Simulation summary

[MACE-MPA-0 (machine-learned potential)] Zn₃PtSn₈ [Pm3̄m, no. 221]: lowest zone-center optical phonon frequency (negative if imaginary) = 35.01 1/cm
[DFT (r2SCAN)] rubidium tellurate (Rb₂TeO₄) [I4̄2m, no. 121]: E_f = -1.45 eV atom⁻¹
[PET-MAD-S 1.6 (machine-learned potential)] CsBrF [I4/mmm, no. 139]: volume per atom = 31.0 Å³ per atom
[rVV10] SbS₂ [P2₁, no. 4], using the AsS₂ cell parameters: highest phonon frequency at q = 0 for the cell used in the calculation = 463.0 1/cm
[HSE06+D3(BJ)] boron monoselenide (BSe) [R3̄m, no. 166], under biaxial strain of -0.8% in the (0001) plane: calculated bandgap = 2.55 eV
[HSEsol] TiTaAlC [P6̄m2, no. 187]: calculated bandgap = 0.00 eV
[hybrid DFT (HSE06)] NbCoRuSi2 [I-4m2], on the lattice of NbCoNiSi2 (remark: doubtful: the cells may be in different spin or electronic states, so their differences needn't come from the stated change): electronic density of states near the Fermi level (within about 0.2 eV) = 0.381 states/eV per atom
[DFT (PBEsol)] HfZrInGa [P4mm]: ρ(300 K) = 21.3 uOhm cm